When BaSrCa2Te8 in P422 is calculated with HSE06, the V/N is 34.1 Å³/atom.